First-principles data

Formula  System  Method  Remark  log10 of the rate constant from the adsorbed state in s⁻¹ at 250 °C
bare TiN(100)  reaction [C5H7O2]* + RuCpEt(CO)2 → [C5H7O2]Ru(C5H5)Et(CO)* + CO (RuCpEt(CO)2 = dicarbonyl(cyclopentadienyl)(ethyl)ruthenium) at a full inhibitor layer of acetylacetone (enol) (bound by Hacac → C5H7O2* + ½ H2; 3.4 per nm²), less one molecule per cell,, 1.78 nm² cell, gas at 10 Pa  transition-state theory on rev-vdW-DF2//r2SCAN+rVV10  not checked against measurements; from a constrained structure, not a true saddle; its electronic state is in doubt; other bonds change too; with estimated vibrations  -19.0
bare cubic TaN(100), distorted  reaction [C6H5N]H* + Hf(NMe2)4 → [C6H5N]Hf(NMe2)3* + HNMe2 (Hf(NMe2)4 = tetrakis(dimethylamido)hafnium) at a full inhibitor layer of aniline (bound by aniline → C6H6N* + ½ H2; 3.9 per nm²), cell footprint 1.54 nm², gas pressure set to 10 Pa  transition-state theory on optB88-vdW//r2SCAN+rVV10  not checked against measurements; from a constrained structure, not a true saddle; its electronic state is in doubt; the ideal slab's distortion is peculiar to this cell; with estimated vibrations  -36.9